DFT results

r2SCAN gives a (001)-oriented surface of orthorhombic Au2Ag3 (space group Immm) (7.2 Å slab) a density of states within about 0.2 eV of the Fermi level of 0.277 states/eV per atom.
r2SCAN+rVV10 predicts that a neutral Ni vacancy (site 1 of 2) in La4Ni3Sb8 (space group Fmm2) (30-atom cell, from the pure elements) has a defect formation energy of 0.34 eV.
PBEsol predicts that the point defect W_Zr (site 3 of 3) in monoclinic HfZr5P6 (space group C2/m) (1 out of 15) has a density of states within about 0.4 eV of the Fermi level of 0.509 states/eV per atom.
r2SCAN+D3(BJ) gives a neutral Fe vacancy (10-fold site) in Fe3GeTe2 (space group P63/mmc) (36-atom cell) a density of states within about 0.4 eV of the Fermi level of 0.592 states/eV per atom, a spin polarisation near the Fermi level of -18.21 %, a net spin moment of the cell of 40.81 μB and a largest spin moment on one atom of 2.940 μB.
r2SCAN gives the point defect N_C (site 2 of 2) in cubic Si8C7Ge (space group F-43m) (1 out of 28) (remark: doubtful) a substitution energy of -0.22 eV.
LDA (VWN) predicts that a (10-10)-oriented surface of hexagonal HfZr2 (space group P6/mmm) (8.6 Å slab) has a density of states within about 0.2 eV of the Fermi level of 1.439 states/eV per atom.
LDA gives a (001)-oriented surface of tetragonal Y5AsSb4 (space group I4/mmm) (15.1 Å slab) a work function of 4.46 eV.
r2SCAN predicts that the neutral point defect Pd_Pt in rhombohedral PtPd3Cu3 (space group R-3) (28 atoms per supercell) has a density of states within about 0.4 eV of the Fermi level of 0.870 states/eV per atom.